Calculations on a Ca$_{Ir}$ center in L10 IrNb (1 in 16) with hybrid DFT (HSE06) yield a mean density of states in a window of roughly ±0.4 eV centred on E$_{F}$ of 0.568 states/eV per atom.
With WC, we obtain for a Na$_{Hf}$ center in tetragonal Hf$_{2}$Ir$_{9}$Zr (P4/mmm) (1 in 4) a mean density of states in a window of roughly ±0.4 eV centred on E$_{F}$ of 0.852 states/eV per atom.
Calculations on a neutral Al vacancy in Pt2CuAl2 (P4/mbm) (30-atom cell) with DFT (r2SCAN) yield a mean density of states in a window of roughly ±0.4 eV centred on E$_{F}$ of 0.245 states/eV per atom.
With OFR2, we obtain for monoclinic Al$_{3}$Ce$_{2}$Ni$_{2}$Si$_{5}$ (Cm) (remark: doubtful: the average over energy may be far from the value at the Fermi level itself, and can even change the other way) a mean density of states in a window of roughly ±0.4 eV centred on E$_{F}$ of 0.924 states/eV per atom.
With hybrid DFT (HSE06), we obtain for rhombohedral Hf$_{3}$N$_{7}$Zr$_{4}$ (R3) a mean density of states in a window of roughly ±0.4 eV centred on E$_{F}$ of 0.287 states/eV per atom.
With HSEsol, we obtain for a W$_{Sc}$ center in cubic CuIrSc$_{2}$ (Fm$\bar{3}$m) (1 in 16) a mean density of states in a window of roughly ±0.4 eV centred on E$_{F}$ of 0.493 states/eV per atom.
Calculations on rhombohedral Cr$_{3}$FeMo$_{2}$ (R$\bar{3}$m) with DFT (LDA) yield a mean density of states in a window of roughly ±0.4 eV centred on E$_{F}$ of 1.388 states/eV per atom.
Calculations on a Pd$_{Ni}$ center in cubic Ni$_{6}$SnY$_{12}$ (Im$\bar{3}$) (1 in 12) with DFT (r2SCAN) yield a mean density of states in a window of roughly ±0.4 eV centred on E$_{F}$ of 0.791 states/eV per atom.
Calculations on a Si$_{Al}$ center in tetragonal Al$_{2}$GaY (P4/mmm) (1 in 16) with TASK yield a mean density of states in a window of roughly ±0.4 eV centred on E$_{F}$ of 0.289 states/eV per atom.
Calculations on rhombohedral Ge$_{11}$Sn (R3) with N12 yield a mean density of states in a window of roughly ±0.4 eV centred on E$_{F}$ of 0.062 states/eV per atom.
With OFR2, we obtain for tetragonal Au$_{2}$BaGaSi (P4/nmm) a mean density of states in a window of roughly ±0.4 eV centred on E$_{F}$ of 0.501 states/eV per atom.
With r2SCAN+D3(BJ)-ATM+SOC, we obtain for a neutral C$_{i}$ center in tetragonal In$_{5}$Rh$_{2}$Zn (P4$_{2}$/m) (32-atom cell) a mean density of states in a window of roughly ±0.4 eV centred on E$_{F}$ of 0.277 states/eV per atom.
Calculations on a Pd$_{Au}$ center (site 1 of 2) in triclinic AuCuSn$_{2}$ (P$\bar{1}$) (1 in 6) with DFT (PBEsol) yield a mean density of states in a window of roughly ±0.4 eV centred on E$_{F}$ of 0.338 states/eV per atom.
With DFT (r2SCAN), we obtain for tetragonal CdHf$_{8}$Y$_{8}$Zn$_{15}$ (I4mm) a mean density of states in a window of roughly ±0.4 eV centred on E$_{F}$ of 0.624 states/eV per atom.
With MS0, we obtain for a Zr$_{Ti}$ center (site 2 of 2) in tetragonal C$_{4}$GaTi$_{8}$ (I4/m) (12.5% Zr) a mean density of states in a window of roughly ±0.4 eV centred on E$_{F}$ of 0.551 states/eV per atom.
Calculations on a Nb$_{Ti}$ center in hexagonal Hf$_{3}$Sb$_{3}$Ti$_{2}$ (P6$_{3}$/mcm) (25% Nb) with DFT (PBEsol) yield a mean density of states in a window of roughly ±0.4 eV centred on E$_{F}$ of 0.830 states/eV per atom.